Computed values

r2SCAN with HSE06 band edges run on Ca₄SrP₈ in C2/m, #12, O_P defect, Wyckoff position 8j (0.22, 0.35, 0.73) finished: 300 K emission peak width (FWHM) for capture of a CBM electron by the 0 charge state = 0.39 eV
DFT (r2SCAN) run on SnIr₂U₂ (100) in P4/mbm, #127, outermost layer Sn, subsurface Ir finished: workfunction = 4.27 eV
DFT (r2SCAN) run on Zn₃Y₂Ba in P4/mmm, #123, Va_Ba⁰ defect, under barium-rich conditions finished: unrelaxed defect formation energy = 1.74 eV
DFT (r2SCAN) run on sodium metathioborate (101̄1) in R3̄c, #167, outermost layer S, subsurface BS finished: perpendicular relaxation of the outermost sulfur atoms away from the slab's central plane = -0.03 angstrom